Simulation summary

Crystal, Symmetry, Method, Remark, Result, measured
CsAg₂ScP₂O₈, "P3̄m1, No. 164", SevenNet-l3i5 (machine-learned potential), -, Voigt–Reuss–Hill shear modulus 35.97 GPa; Young's modulus (Voigt–Reuss–Hill average) 92.49 GPa; c11 138.9 GPa; c12 62.61 GPa; c13 47.61 GPa; c33 82.51 GPa, -
ordered K₀.₇₅Rb₀.₂₅F, "Cmmm, No. 65", PET-MAD-S 1.6+D3(BJ) (machine-learned potential), -, Voigt–Reuss–Hill shear modulus 19.44 GPa; Young's modulus (Voigt–Reuss–Hill average) 49.46 GPa; νH 0.272; longitudinal sound velocity vl (polycrystalline) 4.555 km/s; transverse sound velocity vt of the polycrystalline aggregate 2.549 km/s; ΘD (elastic) 314.7 K, -
TiRu₂Ge, "P4/mmm, No. 123", PET-OMAD-S (machine-learned potential), -, Voigt–Reuss–Hill shear modulus 117.4 GPa; Young's modulus (Voigt–Reuss–Hill average) 299.4 GPa; c11 368.4 GPa; c12 170.8 GPa; c13 128.9 GPa; c33 404.9 GPa, -
Ca₂PdCuAl₄, "Amm2, No. 38", PET-MAD-S 1.6 (machine-learned potential), -, Voigt–Reuss–Hill shear modulus 38.24 GPa; Young's modulus (Voigt–Reuss–Hill average) 93.99 GPa; νH 0.229; longitudinal sound velocity vl (polycrystalline) 5.357 km/s; transverse sound velocity vt of the polycrystalline aggregate 3.177 km/s; ΘD (elastic) 388.4 K, -
Pd₉Ag₂Au, "P3̄m1, No. 164", EAM (force field), -, Voigt–Reuss–Hill shear modulus 42.84 GPa; Young's modulus (Voigt–Reuss–Hill average) 118.8 GPa; highest zone-center phonon frequency of the computed cell 204.2 cm-1; ΔH_mix relative to Pd₃Ag (Pm3̄m) and Pd₃Au (Pm3̄m) -4.084 meV atom⁻¹; νH 0.387; longitudinal sound velocity vl (polycrystalline) 4.317 km/s, -
NaAg₂BiBr₄Cl₂, "P1, No. 1", GGA-PBEsol, -, Voigt–Reuss–Hill shear modulus 5.68 GPa; Young's modulus (Voigt–Reuss–Hill average) 15.92 GPa; highest zone-center phonon frequency of the computed cell 211.6 cm-1; ΔH_mix relative to NaAg₂BiBr₆ (R3) and NaAg₂BiCl₆ (R3) 0.570 meV atom⁻¹; νH 0.401; longitudinal sound velocity vl (polycrystalline) 2.629 km/s, -
Hg₃ZnSeTe₃, "Pmm2, No. 25", GGA-PBEsol, -, Voigt–Reuss–Hill shear modulus 15.74 GPa; Young's modulus (Voigt–Reuss–Hill average) 42.39 GPa; νH 0.346; longitudinal sound velocity vl (polycrystalline) 2.992 km/s; transverse sound velocity vt of the polycrystalline aggregate 1.451 km/s; ΘD (elastic) 154.0 K, -
MoWSi₂C₄, "P3m1, No. 156", PET-OMAD-S (machine-learned potential), -, Voigt–Reuss–Hill shear modulus 86.44 GPa; Young's modulus (Voigt–Reuss–Hill average) 230.1 GPa; c11 341.9 GPa; c12 150.9 GPa; c13 151.5 GPa; c33 469.8 GPa, -
LiLaTe2, R-3m, PET-MAD-S 1.6 (machine-learned potential), -, Voigt–Reuss–Hill shear modulus 16.42 GPa; Young's modulus (Voigt–Reuss–Hill average) 42.02 GPa; c11 60.36 GPa; c12 21.21 GPa; c13 15.49 GPa; c33 61.08 GPa, -
In2AlGaAs2Sb2, Pm, SG4, -, Voigt–Reuss–Hill shear modulus 26.62 GPa; Young's modulus (Voigt–Reuss–Hill average) 68.65 GPa; νH 0.289; calculated Vickers hardness (empirical relation) 4.020 GPa; longitudinal sound velocity vl (polycrystalline) 4.122 km/s; transverse sound velocity vt of the polycrystalline aggregate 2.244 km/s, -
ZrTiRu, I4mm, PET-OMat-S (machine-learned potential), -, Voigt–Reuss–Hill shear modulus 60.90 GPa; Young's modulus (Voigt–Reuss–Hill average) 160.4 GPa; c11 265.0 GPa; c12 86.11 GPa; c13 101.5 GPa; c33 208.0 GPa, -
CaHN, Pnma, PET-MAD-S 1.6 (machine-learned potential), -, Voigt–Reuss–Hill shear modulus 42.07 GPa; Young's modulus (Voigt–Reuss–Hill average) 101.5 GPa; νH 0.206; longitudinal sound velocity vl (polycrystalline) 6.492 km/s; transverse sound velocity vt of the polycrystalline aggregate 3.950 km/s; ΘD (elastic) 578.8 K, -
Ga₂B₂P₃Sb, "R3m, No. 160", PET-OMAD-S (machine-learned potential), -, Voigt–Reuss–Hill shear modulus 59.89 GPa; Young's modulus (Voigt–Reuss–Hill average) 149.0 GPa; c11 178.7 GPa; c12 58.00 GPa; c13 44.36 GPa; c33 225.2 GPa, -
ZrN, P63/mmc, PET-OMAD-S (machine-learned potential), -, Voigt–Reuss–Hill shear modulus 144.3 GPa; Young's modulus (Voigt–Reuss–Hill average) 356.6 GPa; c11 420.8 GPa; c12 143.2 GPa; c13 112.1 GPa; c33 450.5 GPa, "ZrN (Fm-3m): shear modulus = 160 GPa; ZrN (cubic, Fm-3m): Young's modulus = 500 GPa"
K₂RuO₂F, "P3̄m1, No. 164", PET-OMat-S (machine-learned potential), -, Voigt–Reuss–Hill shear modulus 38.86 GPa; Young's modulus (Voigt–Reuss–Hill average) 100.2 GPa; c11 144.1 GPa; c12 59.77 GPa; c13 45.22 GPa; c33 129.5 GPa, -
Ag₂TeO₄, "Fddd, No. 70", MACE-MPA-0 (machine-learned potential), doubtful: it relaxed to a cell whose proportions differ from the given one's by over 8%, Voigt–Reuss–Hill shear modulus 10.58 GPa; Young's modulus (Voigt–Reuss–Hill average) 29.05 GPa; νH 0.373; longitudinal sound velocity vl (polycrystalline) 3.019 km/s; transverse sound velocity vt of the polycrystalline aggregate 1.359 km/s; ΘD (elastic) 177.9 K, -
PdNiCl6, R-3, GGA-PBEsol, not the ground state, Voigt–Reuss–Hill shear modulus 24.99 GPa; Young's modulus (Voigt–Reuss–Hill average) 62.34 GPa; c11 63.55 GPa; c12 14.26 GPa; c13 36.15 GPa; c33 90.31 GPa, -
In₃GaAl₂P₆, "Pmm2, No. 25", PET-OMAD-S (machine-learned potential), -, Voigt–Reuss–Hill shear modulus 34.02 GPa; Young's modulus (Voigt–Reuss–Hill average) 88.26 GPa; νH 0.297; calculated Vickers hardness (empirical relation) 5.136 GPa; longitudinal sound velocity vl (polycrystalline) 5.443 km/s; transverse sound velocity vt of the polycrystalline aggregate 2.923 km/s, -
Sc₂PtPd, "P4/mmm, No. 123", PET-OMat-S (machine-learned potential), -, Voigt–Reuss–Hill shear modulus 39.71 GPa; Young's modulus (Voigt–Reuss–Hill average) 107.5 GPa; c11 161.4 GPa; c12 103.9 GPa; c13 102.8 GPa; c33 156.7 GPa, -
InAl2Sb3, Pmn21, PET-OMAD-S (machine-learned potential), -, Voigt–Reuss–Hill shear modulus 24.60 GPa; Young's modulus (Voigt–Reuss–Hill average) 63.07 GPa; νH 0.282; calculated Vickers hardness (empirical relation) 3.715 GPa; longitudinal sound velocity vl (polycrystalline) 4.108 km/s; transverse sound velocity vt of the polycrystalline aggregate 2.264 km/s, -
Zn₆TiO₈, "Fm3̄m, No. 225", SevenNet-l3i5 (machine-learned potential), -, Voigt–Reuss–Hill shear modulus 45.87 GPa; Young's modulus (Voigt–Reuss–Hill average) 124.7 GPa; c11 190.0 GPa; c12 126.3 GPa; c44 58.57 GPa; νH 0.359, -
CsK₂LaI₆, "R3, No. 146", SevenNet-0 (machine-learned potential), -, Voigt–Reuss–Hill shear modulus 1.47 GPa; Young's modulus (Voigt–Reuss–Hill average) 4.11 GPa; c11 9.00 GPa; c12 6.57 GPa; c13 6.17 GPa; c33 7.58 GPa, -
Ba₂ZnTeO₆, "Fm3̄m, No. 225", GGA-PBEsol, -, Voigt–Reuss–Hill shear modulus 62.15 GPa; Young's modulus (Voigt–Reuss–Hill average) 161.1 GPa; c11 181.6 GPa; c12 106.8 GPa; c44 87.34 GPa, -
GaB₃Sb₃As, "Pmm2, No. 25", PET-MAD-S 1.6 (machine-learned potential), -, Voigt–Reuss–Hill shear modulus 67.44 GPa; Young's modulus (Voigt–Reuss–Hill average) 162.4 GPa; νH 0.204; calculated Vickers hardness (empirical relation) 10.18 GPa; longitudinal sound velocity vl (polycrystalline) 5.551 km/s; transverse sound velocity vt of the polycrystalline aggregate 3.385 km/s, -
La3YTeSe3At4, Cm, PET-MAD-S 1.6+D3(BJ) (machine-learned potential), -, Voigt–Reuss–Hill shear modulus 4.25 GPa; Young's modulus (Voigt–Reuss–Hill average) 11.87 GPa; highest zone-center phonon frequency of the computed cell 186.9 cm-1; νH 0.398, -
In₆P₃AsSb₂, "P3m1, No. 156", GGA-PBEsol, -, Voigt–Reuss–Hill shear modulus 24.68 GPa; Young's modulus (Voigt–Reuss–Hill average) 64.28 GPa; c11 90.62 GPa; c12 38.78 GPa; c13 31.49 GPa; c33 103.4 GPa, -
Ac₄N₂Se₃, "C2/m, No. 12", GGA-PBEsol, -, Voigt–Reuss–Hill shear modulus 23.70 GPa; Young's modulus (Voigt–Reuss–Hill average) 60.42 GPa; νH 0.275; longitudinal sound velocity vl (polycrystalline) 3.106 km/s; transverse sound velocity vt of the polycrystalline aggregate 1.732 km/s, -
Sc3Au2Zn, P4/mmm, MACE-MPA-0 (machine-learned potential), -, Voigt–Reuss–Hill shear modulus 40.11 GPa; Young's modulus (Voigt–Reuss–Hill average) 102.5 GPa; c11 113.7 GPa; c12 60.28 GPa; c13 57.75 GPa; c33 113.8 GPa, -
Na2AcLuSe4, P2/m, SevenNet-0 (machine-learned potential), -, Voigt–Reuss–Hill shear modulus 18.79 GPa; Young's modulus (Voigt–Reuss–Hill average) 47.95 GPa; νH 0.276; longitudinal sound velocity vl (polycrystalline) 3.285 km/s; transverse sound velocity vt of the polycrystalline aggregate 1.827 km/s; ΘD (elastic) 199.1 K, -
Sr₃AlO, "Pm3̄m, No. 221", PET-OMAD-S (machine-learned potential), -, Voigt–Reuss–Hill shear modulus 29.08 GPa; Young's modulus (Voigt–Reuss–Hill average) 70.72 GPa; c11 71.81 GPa; c12 26.39 GPa; c44 34.30 GPa; νH 0.216, -
MgZn₄SeTe₄, "Imm2, No. 44", GGA-PBEsol, -, Voigt–Reuss–Hill shear modulus 21.42 GPa; Young's modulus (Voigt–Reuss–Hill average) 56.16 GPa; νH 0.311; longitudinal sound velocity vl (polycrystalline) 3.853 km/s; transverse sound velocity vt of the polycrystalline aggregate 2.019 km/s, -
CuCdGaS₃, "Cm, No. 8", r²SCAN, -, Voigt–Reuss–Hill shear modulus 27.85 GPa; Young's modulus (Voigt–Reuss–Hill average) 74.24 GPa; νH 0.333; longitudinal sound velocity vl (polycrystalline) 4.934 km/s; transverse sound velocity vt of the polycrystalline aggregate 2.468 km/s, -